Crystal  Space group  Theory  Cell volume per atom [A^3/atom]
Ba2AsCl  R-3m  rSCAN  36.7